Compound & Space group & Case & Theory & Remark & Result & expt. \\
\hline
cubic perovskite LaAlO$_{3}$ & - & uniaxial strain ∥ [110]: +2% & PBE0@PBE & - & computed minimum direct band gap 5.795 eV & unstrained LaAlO3 (perovskite, R-3c): band gap 5.6 eV \\
silicon diarsenide & Pa-3, #205 & lattice parameters set to SiP$_{2}$ values & PBE+D3 & - & computed bandgap energy 0.00 eV & - \\
NiCo$_{2}$Fe & C2/m, #12 & - & MACE-MPA-0 (machine-learned potential) & - & volume 11.3 Å³/atom & - \\
WTiS$_{3}$Se & P3m1, #156 & - & PBE+D3(BJ) & doubtful & average DOS within approximately ±0.2 eV of the Fermi level 0.185 states/eV per atom & - \\
Nb$_{5}$C$_{2}$N$_{3}$ & R-3m, #166 & - & PET-OMat-S (machine-learned potential) & - & volume 11.2 Å³/atom & - \\
MnFe & P4/mmm & - & DFT-LDA & doubtful; without LO-TO splitting & maximum zone-center phonon frequency (no LO-TO splitting) 183 1/cm & - \\
LiSc & P4/nmm & P4/nmm order with 50% unlike pairs & r²SCAN+D3(BJ) & - & formation enthalpy 0.17 eV per atom & - \\
MgTe & F-43m & - & DFT (PBE) & without LO-TO splitting & maximum zone-center phonon frequency (no LO-TO splitting) 231 1/cm & MgTe (phase not stated): zone-centre TO phonon 235 cm⁻¹ (300 K, Raman spectroscopy) \\